First-principles data

compound; symmetry; system; theory; remark; average change in bond distances from the unrelaxed bulk cut to the optimized geometry [%]; maximum wire width measured from nucleus to nucleus [Å]
cubic purple plague (AuAl2); Fm-3m, No. 225; freestanding nanowire (growth direction [110], diameter 0.77 nm), Al7Au4 per period, 11 atoms in total; r²SCAN; -; -1.8; 6.9
cubic Mo3Al; Pm-3n, No. 223; freestanding nanowire (growth direction [100], diameter 0.97 nm), Al6Mo18 per period, 24 atoms in total; r²SCAN; magnetic here, unlike the bulk, perhaps spuriously; -1.9; 8.7
orthorhombic palladium monosilicide (PdSi); Pnma, No. 62; freestanding nanowire (growth direction [100], diameter 0.97 nm), Pd14Si14 per period, 28 atoms in total; r²SCAN; partly reconstructed from the ideal cut; -0.6; 9.5
TiAl; P4/mmm; free-standing 0.56 nm diameter [100] nanowire, indices of the four-atom cell, 6 atoms per repeat, as Al3Ti3; r²SCAN; magnetic here, unlike the bulk, perhaps spuriously; -3.8; 4.3
tetragonal zirconium trialuminide (Al3Zr); I4/mmm, No. 139; freestanding nanowire (growth direction [110], diameter 0.96 nm), D0₂₃-type, 24 atoms per period along the axis, Al18Zr6; r²SCAN; magnetic here, unlike the bulk, perhaps spuriously; -1.1; 8.4